C$_4$H$_7$N$_8$NaO$_3$ (P$\bar{1}$, No. 2) by r²SCAN+rVV10 => mean Bader charge on sodium atoms 0.89 e, mean Bader charge on carbon atoms 0.90 e, mean Bader charge on oxygen atoms -1.26 e, mean Bader charge on nitrogen atoms -0.59 e, mean Bader charge on hydrogen atoms 0.57 e
ordered In$_{0.5}$Ga$_{0.25}$Al$_{0.25}$S (I$\bar{4}$, No. 82) by r²SCAN+rVV10 => mean Bader charge on indium atoms 0.70 e, mean Bader charge on gallium atoms 1.31 e, mean Bader charge on aluminum atoms 2.33 e, mean Bader charge on sulfur atoms -1.26 e
pyrargyrite Ag$_3$SbS$_3$ (R3c, No. 161) by r²SCAN+rVV10 => mean Bader charge on silver atoms 0.39 e, mean Bader charge on antimony atoms 1.14 e, mean Bader charge on sulfur atoms -0.77 e
CsBaPuCl$_6$ (P$\bar{3}$1c, No. 163) by r²SCAN+U => mean Bader charge on cesium atoms 0.90 e, mean Bader charge on barium atoms 1.63 e, mean Bader charge on plutonium atoms 2.07 e, mean Bader charge on chlorine atoms -0.77 e
YMg7Zn5 (Imm2) by r²SCAN => mean Bader charge on yttrium atoms 1.34 e, mean Bader charge on zinc atoms -1.88 e
Hf$_3$N$_2$ (R3m, No. 160) by r²SCAN => mean Bader charge on hafnium atoms 1.34 e, mean Bader charge on nitrogen atoms -1.94 e
ordered Mg$_{1.5}$Zn$_{4.5}$Cu (Immm, No. 71) by r²SCAN => mean Bader charge on magnesium atoms 1.58 e, mean Bader charge on copper atoms -0.56 e, mean Bader charge on zinc atoms -0.40 e
C$_{11}$H$_6$Li$_2$N$_6$O (Ima2, No. 46) by r²SCAN+rVV10 => mean Bader charge on lithium atoms 0.91 e, mean Bader charge on carbon atoms 0.66 e, mean Bader charge on oxygen atoms -1.27 e, mean Bader charge on nitrogen atoms -1.38 e, mean Bader charge on hydrogen atoms 0.07 e
Sc$_6$SnTe$_5$ (C2/m, No. 12) by r²SCAN+rVV10 => mean Bader charge on scandium atoms 1.52 e, mean Bader charge on tin atoms -1.90 e, mean Bader charge on tellurium atoms -1.45 e
SrLa$_3$Ga$_2$ (Pmc2$_1$, No. 26) by r²SCAN => mean Bader charge on strontium atoms 1.20 e, mean Bader charge on lanthanum atoms 0.96 e, mean Bader charge on gallium atoms -2.04 e
Li2PbRuCl8 (P-1) by r²SCAN+rVV10 => mean Bader charge on lithium atoms 0.90 e, mean Bader charge on lead atoms 1.36 e, mean Bader charge on ruthenium atoms 1.41 e, mean Bader charge on chlorine atoms -0.57 e
TlIO$_2$F$_2$ (Pca2$_1$, No. 29) by r²SCAN => mean Bader charge on thallium atoms 0.89 e, mean Bader charge on iodine atoms 2.81 e, mean Bader charge on oxygen atoms -1.12 e, mean Bader charge on fluorine atoms -0.73 e
LiSr$_8$ (I4/mmm, No. 139) by r²SCAN => mean Bader charge on lithium atoms 0.82 e, mean Bader charge on strontium atoms 0.04 e
Zr$_5$Pt$_3$ (P6$_3$/mcm, No. 193) by r²SCAN => mean Bader charge on zirconium atoms 1.41 e, mean Bader charge on platinum atoms -2.36 e
Rb4Bi3SbSe8 (R-3m) by r²SCAN+rVV10 => mean Bader charge on rubidium atoms 0.78 e, mean Bader charge on bismuth atoms 1.19 e, mean Bader charge on antimony atoms 1.08 e, mean Bader charge on selenium atoms -0.97 e
AgCu$_2$SbSe$_4$ (I$\bar{4}$2m, No. 121) by r²SCAN => mean Bader charge on silver atoms 0.32 e, mean Bader charge on copper atoms 0.44 e, mean Bader charge on antimony atoms 1.07 e, mean Bader charge on selenium atoms -0.57 e
ScIr$_3$Ge$_7$ (R$\bar{3}$c, No. 167) by r²SCAN => mean Bader charge on scandium atoms 1.72 e, mean Bader charge on iridium atoms -1.13 e, mean Bader charge on germanium atoms 0.24 e
SrGaS$_3$ (P$\bar{1}$, No. 2) by r²SCAN => mean Bader charge on strontium atoms 1.58 e, mean Bader charge on gallium atoms 1.32 e, mean Bader charge on sulfur atoms -0.97 e
Ca7Sn2GeN2 (Cmmm) by r²SCAN => mean Bader charge on calcium atoms 1.35 e, mean Bader charge on tin atoms -1.41 e, mean Bader charge on germanium atoms -2.53 e, mean Bader charge on nitrogen atoms -2.05 e
CrMn2Ir (P4/mmm) by r²SCAN => mean Bader charge on chromium atoms 0.49 e, mean Bader charge on manganese atoms 0.54 e, mean Bader charge on iridium atoms -1.57 e
CuCrTe$_4$ (C2/m, No. 12) by r²SCAN+rVV10 => mean Bader charge on copper atoms 0.20 e, mean Bader charge on chromium atoms 0.96 e, mean Bader charge on tellurium atoms -0.29 e
C$_{17}$H$_{17}$BrO$_5$ (P2$_1$, No. 4) by r²SCAN+rVV10 => mean Bader charge on carbon atoms 0.26 e, mean Bader charge on hydrogen atoms 0.09 e, mean Bader charge on oxygen atoms -1.18 e, mean Bader charge on bromine atoms -0.07 e
La3Ir2Ga9 (Immm) by r²SCAN => mean Bader charge on lanthanum atoms 1.42 e, mean Bader charge on iridium atoms -1.32 e, mean Bader charge on gallium atoms -0.18 e
Ag$_3$Br$_2$Cl$_3$ (Cm, No. 8) by r²SCAN+rVV10 => mean Bader charge on silver atoms 0.71 e, mean Bader charge on bromine atoms -0.35 e, mean Bader charge on chlorine atoms -0.47 e
HfNbMnCo (F$\bar{4}$3m, No. 216) by r²SCAN => mean Bader charge on hafnium atoms 1.31 e, mean Bader charge on niobium atoms 0.69 e, mean Bader charge on manganese atoms -0.99 e, mean Bader charge on cobalt atoms -1.01 e
Nb4MnPt5 (P4/mmm) by r²SCAN => mean Bader charge on niobium atoms 1.14 e, mean Bader charge on manganese atoms 0.89 e, mean Bader charge on platinum atoms -1.09 e
Zr$_4$NbFe$_5$ (P4/mmm, No. 123) by r²SCAN => mean Bader charge on zirconium atoms 1.23 e, mean Bader charge on niobium atoms 0.74 e, mean Bader charge on iron atoms -1.13 e
Co$_2$RhTe$_6$ (C2/m, No. 12) by r²SCAN => mean Bader charge on cobalt atoms 0.14 e, mean Bader charge on rhodium atoms -0.19 e, mean Bader charge on tellurium atoms -0.01 e
ZrPt$_5$Sb (P4/mmm, No. 123) by r²SCAN => mean Bader charge on zirconium atoms 1.98 e, mean Bader charge on platinum atoms -0.57 e, mean Bader charge on antimony atoms 0.86 e
C$_6$N$_2$Se$_2$S$_2$Cl$_2$ (P2$_1$/c, No. 14) by r²SCAN+rVV10 => mean Bader charge on carbon atoms 0.22 e, mean Bader charge on nitrogen atoms -1.18 e, mean Bader charge on selenium atoms 0.73 e, mean Bader charge on sulfur atoms 0.01 e, mean Bader charge on chlorine atoms -0.21 e
RhPt$_8$ (I4/mmm, No. 139) by r²SCAN => mean Bader charge on rhodium atoms 0.34 e, mean Bader charge on platinum atoms -0.04 e
Mo$_5$MnRh$_6$ (Cmmm, No. 65) by r²SCAN => mean Bader charge on molybdenum atoms 0.68 e, mean Bader charge on manganese atoms 0.68 e, mean Bader charge on rhodium atoms -0.68 e